Computed values

r2SCAN+rVV10 on r2SCAN geometries gives (111) cleavage through a layer of interstitial H in Si (space group Fd$\bar{3}$m) (7.8 H atoms/nm² (1 per primitive in-plane cell), charge-neutral supercell, cleaved between atomic layers 2.36 Å apart) (remark: not checked against measurements; the guests' form in the crystal is probably only metastable) a change in relaxed ideal work of fracture per H atom (energy at the new surface minus that in the bulk, negative if embrittling) of -2.48 eV, a relaxed (W$_{sep}$ − W$_{sep}$,pure)/W$_{sep}$,pure of -91.1 % and a relaxed work of separation W$_{sep}$ (both surfaces combined) of 0.303 J m⁻².
r²SCAN gives cleavage through a sheet of interstitial H in the (111) plane of Cu (space group Fm-3m) (18.09 H per nm² or 1 per primitive cell of the plane, neutral cell, cut between atomic planes 2.06 Å apart) a change in relaxed ideal work of fracture per H atom (energy at the new surface minus that in the bulk, negative if embrittling) of -0.64 eV and a relaxed (W$_{sep}$ − W$_{sep}$,pure)/W$_{sep}$,pure of -58.6 %.